Simulation summary

| compound | space group | method | remark | highest zone-center phonon [cm⁻¹] | experiment |
|---|---|---|---|---|---|
| C8H8Cl2CoN4 | I4122, no. 98 | r2SCAN+rVV10 | without LO-TO splitting | 3226 | - |
| Ag6F12Mg | R-3, no. 148 | r2SCAN | without LO-TO splitting | 466 | - |
| HfNb(PO4)3 | R3c | r2SCAN | without LO-TO splitting | 1295 | - |
| KAu(IO3)4 | C2 | r2SCAN | without LO-TO splitting | 816 | - |
| B2CaIrO6 | R-3, no. 148 | r2SCAN | without LO-TO splitting | 1201 | - |
| O12Rh2S3 | R-3, no. 148 | r2SCAN | without LO-TO splitting | 1206 | - |
| AuF | Pnma | r2SCAN+rVV10 | without LO-TO splitting | 425 | - |
| Ba2F4O3W | Cc, no. 9 | r2SCAN | without LO-TO splitting | 973 | - |
| defect spinel O8Ti3Zn2 | - | r2SCAN | without LO-TO splitting | 738 | - |
| La2O7TaY | Cmcm, no. 63 | r2SCAN | has imaginary modes; without LO-TO splitting | 851 | - |
| GeMn2Se4 | I-42m, no. 121 | r2SCAN+rVV10 | without LO-TO splitting | 273 | - |
| Ca4OP2 | I4/mmm, no. 139 | r2SCAN | without LO-TO splitting | 461 | - |
| Cu2O | Fd-3m, no. 227 | r2SCAN | has imaginary modes; without LO-TO splitting | 690 | Cu2O (Pn-3m): highest zone-centre phonon 79 meV (Γ4- (Γ15-) mode) |
| stannite CdCu2SiTe4 | - | r2SCAN+rVV10 | without LO-TO splitting | 356 | - |
| AgBa4F10 | R-3m, no. 166 | PBEsol+U | without LO-TO splitting | 431 | - |
| In2Pt3 | P63/mmc, no. 194 | r2SCAN | without LO-TO splitting | 218 | - |